First-principles data

According to MACE-MPA-0 (machine-learned potential), MgZn$_{2}$O$_{3}$(010) (space group Cc) (film thickness 4.8 Å) has a surface energy γ of 1.16 J/m².

According to DFT (r2SCAN), BaPtSi$_{3}$(100) (space group I4mm) (film thickness 4.4 Å) has a ⟨d$_{NN}$⟩ of 2.615 Å, a separation of the film's two opposite outermost atomic planes of 3.169 Å and a shortest interatomic distance d$_{min}$ of 2.390 Å.

At the DFT (PBEsol) level, BaSn$_{2}$Te$_{3}$ (space group Pmc2$_{1}$) (remark: doubtful) shows a hole effective mass (harmonic mean over directions) of 0.409 m_0.

According to DFT (r2SCAN), a neutral Ru vacancy (next to 2 Cu, 6 Ru and 6 Ta) in Ta3Ru4Cu (space group Pmmm) (32-atom cell, from the pure elements) has a defect formation enthalpy ΔH$_{f}$ of 2.28 eV.

According to DFT (r2SCAN), the point defect Sn$_{\mathrm{Ge}}$ in CoNi$_{3}$GeSi$_{3}$ (space group R3) (1 of 4 replaced) has a density of states within about 0.4 eV of the Fermi energy of 0.334 states/eV per atom.

According to DFT-LDA, Cs2InBiI6 (space group R3) (remark: doubtful) has an enthalpy of formation of -1.25 eV atom⁻¹.

According to DFT (r2SCAN), Hf$_{2}$Ni$_{2}$GaBi (space group I-42d) has an electron effective mass of 0.56 m_0.

According to DFT (r2SCAN), NiCu3 (space group I4/mmm) has a density of states within about 0.4 eV of the Fermi energy of 0.561 states/eV per atom.